First-principles data

compound & system & method & remark & result \\
\hline
gas-phase reaction WF6 + Si(OCH3)(OSiH3)3 → W(CH3O)F5 + SiF(OSiH3)3 & second reactant: a molecular model of a methoxy group; surface modeled: silica & transition-state theory with Eckart tunneling on ωB97M-V//ωB97X-D3(BJ) & not checked against measurements; part of the path wasn't followed, so the barrier may be higher & log10 of the per-collision reaction probability at 100 °C in the high-pressure limit -14.5; log10 of the per-collision reaction probability at 200 °C in the high-pressure limit -13.0; log10 of the per-collision reaction probability at 300 °C in the high-pressure limit -12.0; log10 of the per-collision reaction probability at 400 °C in the high-pressure limit -11.3 \\
reaction PhEt* + O* → cyclo[C(CHCH3)CHCHCHCHCH]* + OH* on Ru(10-11) & PhEt: ethylbenzene & RPBE//rev-vdW-DF2 & - & reaction barrier referenced to the separately adsorbed reactants 1.43 eV \\
Fe2P-type GePd2 & r2SCAN structure & r2SCAN with spin–orbit coupling & - & average Fermi velocity 8.24 ×10⁵ m/s \\
a-SiO2 with OH coverage of 4.1 nm⁻² & C atom (in C4H8O; bonded to 2 H and 2 C; C-C 1.51 to 1.52 Å) of reacted butanal (inserted into a surface Si-O bond), coverage 0.69 per nm² & PBEsol ΔSCF on r2SCAN+rVV10 geometries & not checked against measurements; one small patch, and a learned potential made the glass; the surface is metastable, as it has a lower form; other products may be lower & core-level C 1s binding-energy shift (relative to C bonded to 2 H and 2 C in gaseous butanal, 1.50 and 1.52 Å from its heavy neighbours) -0.71 eV \\